Calculated properties

TiPd (P21/m), (010) surface, 6.8 Å film by DFT-HSE06 => density of states within about 0.2 eV of the Fermi level 0.942 states/eV per atom
(111)-oriented Ca$_{6}$Mg$_{2}$O surface (Fm$\bar{3}$m), 11.7 Å thin film by DFT-HSE06 => density of states within about 0.2 eV of the Fermi level 0.570 states/eV per atom
(0001)-oriented Ti$_{6}$Bi$_{2}$N surface (P$\bar{3}$m1), 9.6 Å thin film by DFT-r2SCAN => density of states within about 0.2 eV of the Fermi level 1.162 states/eV per atom
(110)-oriented TiTe$_{4}$ surface (P4/mcc), 9.1 Å thin film by WC => density of states within about 0.2 eV of the Fermi level 0.220 states/eV per atom
Ag2TcI6 (R-3) by rVV10 => density of states within about 0.2 eV of the Fermi level 1.031 states/eV per atom, shear modulus (Hill average) 10.74 GPa, Young's modulus (Hill average) 28.41 GPa, elastic constant C11 49.31 GPa, elastic constant C12 25.76 GPa, elastic constant C13 16.16 GPa
(010)-oriented La$_{2}$PtCuGe$_{4}$ surface (Amm2), 6.5 Å thin film by DFT-r2SCAN => density of states within about 0.2 eV of the Fermi level 0.589 states/eV per atom
CuGe$_{2}$P$_{3}$ (Imm2) by DFT-r2SCAN => density of states within about 0.2 eV of the Fermi level 0.046 states/eV per atom
URh2Ge2 (P4/nmm, #129), (100) face, d_slab = 4.1 Å by DFT-HSE06 (remark: not the ground state) => density of states within about 0.2 eV of the Fermi level 0.250 states/eV per atom, spin polarisation near the Fermi level 4.00 %, largest spin moment on one atom 1.940 μB
(110)-oriented Pt$_{3}$Ag$_{5}$ surface (P4/mmm), 4.0 Å thin film by DFT-PBEsol (remark: doubtful) => density of states within about 0.2 eV of the Fermi level 0.951 states/eV per atom
AgCu$_{6}$ (R$\bar{3}$) by r2SCAN+SOC => density of states within about 0.2 eV of the Fermi level 0.297 states/eV per atom
(10$\bar{1}$0)-oriented MgAl$_{2}$B$_{6}$ surface (P6/mmm), 13.6 Å thin film by MS-B86bl => density of states within about 0.2 eV of the Fermi level 0.151 states/eV per atom
(111)-oriented Ti$_{3}$In surface (Pm$\bar{3}$m), 4.7 Å thin film by HSE03 => density of states within about 0.2 eV of the Fermi level 1.537 states/eV per atom
Sr5CaZn4 (P4/mmm) by DFT-HSE06 => density of states within about 0.2 eV of the Fermi level 0.708 states/eV per atom
SrPd2InSn (P4/nmm) by DFT-PBEsol => density of states within about 0.2 eV of the Fermi level 0.565 states/eV per atom
(110)-oriented ScZrZn$_{2}$ surface (Fm$\bar{3}$m), 11.6 Å thin film by WC => density of states within about 0.2 eV of the Fermi level 0.944 states/eV per atom
Y2ScAu2 (P4/mbm) by BLYP => density of states within about 0.2 eV of the Fermi level 1.411 states/eV per atom
Pd2B (Pnnm), (001) surface, 6.2 Å film by BEEF-vdW (remark: doubtful) => density of states within about 0.2 eV of the Fermi level 0.446 states/eV per atom
ScZrP$_{2}$ (P4/mmm) by DFT-HSE06 => density of states within about 0.2 eV of the Fermi level 0.283 states/eV per atom, mean Fermi velocity 8.577 10⁵ m/s
(110)-oriented TiAuAl surface (I4mm), 8.3 Å thin film by r2SCAN+rVV10 => density of states within about 0.2 eV of the Fermi level 0.847 states/eV per atom
(10$\bar{1}$0)-oriented hexagonal GdPdAl surface, 6.2 Å thin film by DFT-r2SCAN (remark: doubtful) => density of states within about 0.2 eV of the Fermi level 0.733 states/eV per atom
Au$_{2}$Cu$_{3}$, (001)-oriented slab, about 15 Å thick, with silver in place of the outermost gold by DFT-r2SCAN => density of states within about 0.2 eV of the Fermi level 0.311 states/eV per atom
Ni$_{2}$InGa$_{2}$ (P$\bar{3}$m1) by DFT-HSE06 => density of states within about 0.2 eV of the Fermi level 0.256 states/eV per atom
Ta3Au (P4/mmm), (110) surface, 9.5 Å film by LDA+SOC (remark: doubtful) => density of states within about 0.2 eV of the Fermi level 0.947 states/eV per atom
MgCuZn2Se4 (I-42m), (100) surface, 14.0 Å film by r2SCAN+D3(BJ) => density of states within about 0.2 eV of the Fermi level 0.393 states/eV per atom
Ag3O4 (P21/c), (010) surface, 9.2 Å film by vdW-DF-C09 => density of states within about 0.2 eV of the Fermi level 0.543 states/eV per atom
TiPt$_{2}$, (010)-oriented slab, approximately 8 Å thick by v2-sregTM => density of states within about 0.2 eV of the Fermi level 1.089 states/eV per atom
GaSnTe (R$\bar{3}$m), 2D form, 1 ML by r2SCAN+D3(BJ) => density of states within about 0.2 eV of the Fermi level 0.041 states/eV per atom
(100)-oriented Ta$_{4}$Cr surface (I4/m), 10.8 Å thin film by DFT-PBEsol => density of states within about 0.2 eV of the Fermi level 1.127 states/eV per atom
PdNiP, (100) film, about 14 Å thick (on the ordered crystal's own axes), with Co for the outermost Ni by DFT-r2SCAN => density of states within about 0.2 eV of the Fermi level 0.527 states/eV per atom
(001)-oriented Zr$_{3}$Au$_{2}$Zn$_{4}$ surface (C2/m), 21.0 Å thin film by DFT-r2SCAN => density of states within about 0.2 eV of the Fermi level 0.677 states/eV per atom
(100)-oriented Pd$_{5}$Se$_{4}$ surface (P2$_{1}$/c), 12.9 Å thin film by DFT-HSE06 => density of states within about 0.2 eV of the Fermi level 0.363 states/eV per atom
TaSn (P2$_{1}$3) by DFT-r2SCAN => density of states within about 0.2 eV of the Fermi level 0.334 states/eV per atom